DFT results

NbLa2LiO6 in P2_1/c, No. 14, -0.5% axial strain in the [001] direction
functional: DFT (PBEsol)
remark: doubtful
hole effective mass mh* harmonically averaged over directions: 2.151 mₑ